| Crystal | Symmetry | Case | Functional | Remark | Result |
|---|---|---|---|---|---|
| tetragonal Ga₄NPAs₂ | I-42m | (100) surface plane, 8.0 Å film | AM05 | doubtful: it includes the strain energy of another functional's geometry | surface energy σ 1.18 J/m² |
| cubic Ag₄SnBi | F-43m | point defect Si_Bi, 1 in 4 | r²SCAN+SOC | doubtful: it includes the strain energy of another functional's geometry | substitution energy 0.68 eV |
| orthorhombic TaRu₃Co₂Al₄ | Amm2 | (010) surface plane, 4.2 Å film | PBEsol+DMFT | - | maximum long-time d-shell magnetic moment in the paramagnetic phase 0.971 μB; largest instantaneous d-electron local moment 1.581 μB; mass enhancement m*/m 2.114 |
| K2In2I5Br | P1 | - | r²SCAN+D3(BJ) | - | alloy formation enthalpy from the R3 parent compounds KInI₃ and KInBr₃ 3.225 meV/atom |
| triclinic Ag₃Zn₄Al₄ | P-1 | (100) surface plane, 14.1 Å film | HSE06 | - | near-Fermi-level density of states (DOS, window half-width ≈ 0.2 eV) 0.248 states/eV per atom |
| rhombohedral CsYIn₂Br₆ | R3 | point defect I_Br (site 1 of 2), 1 in 18 | HSE06 | doubtful: it includes the strain energy of another functional's geometry | substitution energy 0.50 eV |
| ScCoAl5 | P4/mmm | neutral Al vacancy (12-fold site), 28-atom cell, from the pure elements | rev-vdW-DF2 | doubtful: it includes the strain energy of another functional's geometry | E_f 1.86 eV |
| L12 MnNi3 | Pm-3m | Si substituting for Ni, 1 in 24 | r2SCAN | - | near-Fermi-level density of states (DOS, window half-width ≈ 0.4 eV) 0.582 states/eV per atom; spin polarisation near the Fermi level -25.99 %; maximum spin magnetic moment on a single atom 3.640 μB |
| Ta5WC6 | C2/m | neutral Ta vacancy (site 2 of 3), 36-atom cell, from the pure elements | HSE06 | doubtful: it includes the strain energy of another functional's geometry | E_f 3.45 eV |
| trigonal AuAg₄In | P3m1 | - | r2SCAN | - | near-Fermi-level density of states (DOS, window half-width ≈ 0.2 eV) 0.260 states/eV per atom |
| laitakarite (Bi₄Se₃) | - | point defect Si_Bi (3-fold site), 1 in 16 | SevenNet-0 (machine-learned potential) | doubtful: it includes the strain energy of another functional's geometry | substitution energy 1.52 eV |
| cubic Cr₁₅Co | Pm-3m | - | optB88-vdW | - | near-Fermi-level density of states (DOS, window half-width ≈ 0.4 eV) 1.173 states/eV per atom; spin polarisation near the Fermi level 0.02 %; maximum spin magnetic moment on a single atom 1.355 μB |
| orthorhombic Au₄InBi | Cmcm | point defect Pb_In, 12.5% Pb | r2SCAN | - | length of lattice vector a 3.887 Å; b-axis length 18.87 Å; lattice parameter c 6.958 Å; ⟨dNN⟩ (dopant site, 6-fold coordination) 2.990 Å; change in average atomic volume 0.561 % |
| cubic magnesium dioxide | Pa-3 | point defect P_Mg, 1 in 8 | DD-RSH-CAM | - | total spin magnetic moment of the cell 3 μB; maximum spin magnetic moment on a single atom 0.624 μB |
| In6Al7 | R-3m | (10-11) surface, 9.5 Å film | HSE06 | - | workfunction 4.01 eV |
| B2 CoGa | Pm-3m | point defect Ir_Co, 1 in 16 | PBEsol | - | near-Fermi-level density of states (DOS, window half-width ≈ 0.4 eV) 0.592 states/eV per atom; spin polarisation near the Fermi level 3.76 %; maximum spin magnetic moment on a single atom 0.208 μB |
| D019 WIr₃ | P6₃/mmc | point defect Y_W, 25% Y | M06-SX | - | near-Fermi-level density of states (DOS, window half-width ≈ 0.4 eV) 0.264 states/eV per atom |
| CaMg3C4O12 | R32 | P substituting for O (site 2 of 3), 1 in 24 | LDA | - | total spin magnetic moment of the cell 1 μB; maximum spin magnetic moment on a single atom 0.355 μB |
| tetragonal Mg₂ZnO₃ | P4/mmm | point defect Cd_Zn, 1 in 8 | GW (G0W0@PBEsol) | - | computed largest energy gap near the Fermi level 3.454 eV; computed highest occupied to lowest unoccupied eigenvalue gap 3.454 eV |
| monoclinic Hf₂ZrTiO₈ | Pm | point defect V_Hf (q = 0) (site 1 of 2), 24-atom cell, from the pure elements | MACE-MPA-0+D3(BJ) (machine-learned potential) | - | E_f 14.97 eV |
| trigonal In₂Ga₂S₃Te | P3m1 | - | HSE06+D3(BJ) | - | computed largest energy gap near the Fermi level 1.162 eV; computed highest occupied to lowest unoccupied eigenvalue gap 1.162 eV |
| CsCrTe2 | R-3m | - | PBEsol | - | net spin moment 0.75 μ_B/atom |
| orthorhombic Si₃Ge₅ | Amm2 | - | LDA | - | max. Γ phonon freq. (computed cell) 420.8 1/cm; mixing energy relative to Si and Ge in the I4/mmm structure 18.02 meV/atom |
| Cd3Hg5Se8 | Pm | In substituting for Cd (site 1 of 3), 1 in 6 | PBEsol | - | substitution energy 0.34 eV |